{"compound": "monoclinic zirconium oxide", "space_group": "P21/c", "system": "La_Zr–V_O, charge -2, spin 1/2, on the O site with 3 Zr at a mean 2.09 Å, about C1 symmetry, nucleus: Zr with 7 O at 2.06 to 2.26 Å, 3.55 Å from the atom with the most spin", "method": "r2SCAN on HSE06 geometries", "remark": "not checked against measurements", "CQ(⁹¹Zr) [MHz]": -21.9}
{"compound": "ordered Hf0.5Zr0.5O2", "space_group": "Pc", "system": "La_Hf–V_O, polar orthorhombic phase, Hf and Zr in alternate (001) planes, charge 0, spin 1/2, on the O site with 2 Hf and 1 Zr at a mean 2.11 Å, about C1 symmetry, nucleus: Zr with 6 O at 2.04 to 2.23 Å, with the most spin", "method": "DD-PBE0 on HSE06 geometries", "CQ(⁹¹Zr) [MHz]": -50.9, "net spin within the atom's Voronoi cell [electrons]": 0.304}
{"compound": "α-quartz SiO2", "space_group": "P3221", "system": "C on Si's site next to Zr on Si's site, charge +1, spin 1/2, about C1 symmetry, nucleus: Zr with 4 O at 1.90 to 2.07 Å, part of the defect, 2.98 Å from the atom with the most spin", "method": "PBEsol on HSE06 geometries", "CQ(⁹¹Zr) [MHz]": 28.4, "net spin within the atom's Voronoi cell [electrons]": -0.002}